Crystal & Symmetry & System & Functional & ΔH$_{f}$ [eV per atom] & lab value \\
\hline
Nb$_{2}$LaRbO$_{7}$ & Ima2 & - & DFT-PBEsol & -2.90 & - \\
InTcTi$_{2}$ & P4/mmm & - & DFT-r2SCAN & -0.47 & - \\
chalcopyrite ZnSiSb$_{2}$ & - & - & DFT-r2SCAN & -0.03 & - \\
Bi$_{2}$Pd$_{2}$Ca & P4/nmm & - & DFT-r2SCAN & -0.54 & - \\
SrBaLi$_{2}$N$_{2}$ & P-3m1 & - & r²SCAN+rVV10 & -0.49 & - \\
CdCaBa & I4mm & - & DFT-PBEsol & -0.22 & - \\
Li3AuS2 & P42/mcm & - & r²SCAN+rVV10 & -1.14 & - \\
PrW4C4 & I4/m & - & DFT-r2SCAN & -0.13 & - \\
ScLi$_{3}$F$_{6}$ & R-3 & spin polarization neglected & DFT-r2SCAN & -3.59 & - \\
Ni$_{2}$SiS$_{3}$ & Imm2 & - & DFT-PBEsol & -0.45 & - \\
ZrNI (zirconium nitride iodide) & I-4m2 & - & r²SCAN+rVV10 & -1.60 & - \\
Sr$_{4}$SbAsO & I4mm & - & r²SCAN+rVV10 & -1.86 & - \\
Mg$_{3}$NCl$_{3}$ & Pm-3m & - & r²SCAN+rVV10 & -1.50 & - \\
K$_{2}$Si$_{4}$O$_{9}$ (potassium tetrasilicate) & P6$_{3}$/m & - & DFT-r2SCAN & -2.86 & K2Si4O9 (triclinic, P-1): formation enthalpy -4315.8 kJ/mol (298 K) \\
Ba$_{5}$O$_{6}$H$_{2}$ & P-3m1 & - & HSE06+D3 & -2.40 & - \\
Lu8Te & P-62m & - & r²SCAN+rVV10 & -0.32 & - \\